Calculated properties

| compound | space group | system | functional | surface energy per unit area [J/m²] |
|---|---|---|---|---|
| orthorhombic Fe2CoPd(001) surface | No. 63 | 8.1-Å-thick slab | DFT (PBEsol) | 2.16 |